Computed values

r2SCAN meta-GGA predicts that an O atom (of a hydroxyl; neighbours Ga at 1.87 Å (which has 4 O), In at 2.21 Å (6 O); H at 0.991 Å; 0.99 Å from the defect) at interstitial H (charge +1; as a hydroxyl; nearest metals Ga at 2.4 Å, Ga at 2.5 Å, In at 2.5 Å, In at 2.6 Å and Zn at 3.3 Å) in amorphous InGaZnO4 (a-InGaZnO4) (remark: not checked against measurements; a learned potential made the glass; without the cell's charged background, about 0.2 eV higher per unit of positive charge; with the core hole its sign may differ) has an initial-state O 1s binding-energy shift (relative to its element's mean in the defect-free film) of 0.76 eV and an initial-state O 1s binding-energy shift (relative to the same atom without the defect) of 1.34 eV.